We ran r2SCAN ΔSCF on r2SCAN+rVV10 geometries on a C atom (bonded to H and 2 O) of intact adsorbed HCOOH on fluorinated monoclinic HfO2(001), with 7.6 bridging F per nm² (coverage 0.95 per nm²) (remark: not checked against measurements; one of several forms of this termination; the surface is metastable, as it has a lower form; less sure, as electrons probably drifted into a level that the hole pulls down) and found that its C 1s core-electron binding energy shift (ΔCEBE) from C attached to H and 2 O in gaseous HCOOH is -0.40 eV and its ΔE$_{FS}$(C 1s) relative to C bonded to H and 2 O in gaseous HCOOH is -1.69 eV. We ran r2SCAN+rVV10 on an isolated slab with 6 metal-atom layers built from bulk P21/c ZrO$_2$ in the ($\bar{1}$11) orientation (2×1 cell, bare, doped with 2 Al for Zr and 1 O vacancy per 89 Å² cell, dopants in the second cation layer) (remark: not checked against measurements) and found that its energy of solution with corundum consumed and monoclinic ZrO$_2$ released is 1.486 eV per Al and its change in vacuum-level offset upon doping (face nearer the dopants minus far face) is -0.21 eV. We ran r2SCAN meta-GGA on a Zn atom (bonded to 4 O; 2.57 Å from the defect) at interstitial H (charge +1; as a hydroxyl; nearest metals Ga at 2.4 Å, Zn at 2.6 Å, Zn at 2.6 Å, Ga at 2.8 Å and Zn at 3.1 Å) in amorphous multicomponent oxide with In, Ga and Zn cations in a mole ratio of 1:3:6 (remark: such values missed their lab check; a learned potential made the glass) and found that its C_Q(⁶⁷Zn) is 21.9 MHz and its EFG asymmetry parameter η is 0.53. When an O atom (bonded to 1 In, 1 Ga and 2 Zn; 3.84 Å from the defect) at an O vacancy (charge +2; the missing O was bonded to 1 In and 2 Zn; nearest metals Zn at 2.0 Å, In at 2.0 Å, Zn at 2.1 Å, Ga at 3.5 Å and In at 3.7 Å) in amorphous In-Ga-Zn oxide (In:Ga:Zn = 1:2:1) is calculated with r2SCAN meta-GGA (remark: such values missed their lab check; a learned potential made the glass; includes a lasting rearrangement of the glass), the oxygen-17 quadrupolar coupling C_Q is 1.04 MHz and the EFG asymmetry parameter η is 0.77. When an F atom (bonded to Zr of the surface) of reacted CF2 (split into CHFO (with OH from the slab, on Zr) and F (on Zr)) on hydroxylated monoclinic ZrO2(-111), with 4.5 bridging OH per nm² (coverage 0.75 per nm²) is calculated with PBEsol ΔSCF on r2SCAN+rVV10 geometries (remark: its lab check passed, but had no case like this; other products may be lower), the binding energy E$_b$ of the fluorine 1s level with respect to the vacuum level of the surface without adsorbates (calibrated to one measured line) is 688.49 eV. When the band of the La-O stretch of OH bonded to La (one mode per cell) at the reacting site before the step La-O-H* + HfCl4 → La-O-HfCl3* + HCl (earlier: LaCp3 binds at O-H and loses Cp as CpH, then H2O replaces the grafted group's Cp with OH, releasing CpH (twice)) on OH-terminated α-cristobalite SiO$_2$(101) with 4.9 single Si-OH groups per nm² (1.6 nm² cell) is calculated with GGA-PBEsol (remark: such values missed their lab check in r2SCAN+rVV10; other bonds also changed, which the equation doesn't show; less sure, as it couples to atoms that were held), the vibrational frequency in the harmonic approximation is 543 cm-1. We ran r2SCAN+rVV10 on rev-vdW-DF2 geometries on an ordered monolayer of the amine C12H27N (R-NH2 → RNH2*, R = dodecyl) on bare Re(0001) surface (5.08 molecules per nm², 1 per cell) (remark: this kind of calculation missed its lab check; such changes were mostly too negative) and found that its work-function modification Δϕ due to the coating is -3.19 eV. When the cleavage of the Si–N bond of the silicon nitride cluster model Si(NH$_2$)$_2$(OH)-NHSiH$_3$ by H$_3$PO$_4$ in aqueous solution (no further explicit waters, etchant at 1 mol/L, associative path) is calculated with ωB97M-V/SMD//B3LYP-D4 (remark: this method missed its lab check; probably overstates the barrier, as another protonated group would leave first; ωB97M-V's Si-N barriers are far below those from measured etch rates), the ΔG‡(25 °C, largest rise from reactants or any earlier minimum) is 40.7 kJ mol⁻¹ and the log10 of the Eyring rate constant per bond (s⁻¹) at 25 °C and 1 M etchant is 5.7. We ran GGA-PBEsol on the band of the Si-N stretch of NH2 bonded to Mo and Si (one mode per cell) at the reacting site after the step Mo(CO)6 → Mo(CO)5* + CO on (0001)-oriented β-Si$_3$N$_4$ with 6.0 NH$_2$ and 6.0 NH surface species per nm² (1.5 nm² cell) (remark: such values missed their lab check in r2SCAN+rVV10; the product may have lower forms) and found that its vibrational frequency in the harmonic approximation is 774 cm-1. When HCOOH* → COOH* + H* on Rh(211) already carrying 5.6 × 10¹⁴ Cl adatoms/cm² (1.07 nm² cell) is calculated with rev-vdW-DF2 (remark: this method missed its lab check on clean surfaces' barriers; the layer rearranges into a higher form than its reference, and a lower one may exist; the barrier may be too high, as the path starts above the reactants' lowest state), the activation barrier for the back reaction starting from separately adsorbed products is 0.69 eV. We ran r2SCAN+rVV10 on the etch step (*N)(*O)2SiF + HCl(g) → (*O)2SiClF···*NH (HCl adding across the Si-N back bond) on a-Si$_2$N$_2$O (1.7 NH$_2$ nm⁻², 3.4 OH nm⁻², 3.4 NH nm⁻²) (at the Si that starts bonded to F at 1.59, O at 1.62, O at 1.62 and N at 1.70 Å, 1.18 nm² cell) (remark: not checked against measurements; a proton is already shared or passed in the adsorbed state; one patch of a glass that a learned potential made; one site of one small amorphous model; the surface is metastable, as it has a lower form) and found that its E$_{ads}$ = E(surface + reactant) − E(surface) − E(reactant) is -0.72 eV. When the Si(SiH$_3$)F$_2$-H cluster (silicon model) with its Si-H bond oxidized by H$_2$O$_2$ and F⁻ in aqueous solution (3 further explicit waters, etchant at 1 mol/L, its parts already together, multistep oxidation) is calculated with ωB97M-V/C-PCM//B3LYP-D4 (remark: this method missed its lab check), the Gibbs free energy of the reactant complex relative to the separated reactants at 25 °C is 13.6 kJ mol⁻¹, the Gibbs free energy of the first transition state (Si-O bond formation and H transfer) relative to the separated reactants at 25 °C is 29.6 kJ mol⁻¹, the Gibbs free energy of the intermediate (adduct) relative to the separated reactants at 25 °C is 1.2 kJ mol⁻¹, the Gibbs energy of the second transition state relative to the separated reactants (Si-F forms, H-O forms, Si-H breaks, O-O breaks and H transfer, 25 °C) is 60.7 kJ/mol and the ΔG of the product complex vs. separated reactants (25 °C) is -476.9 kJ mol⁻¹.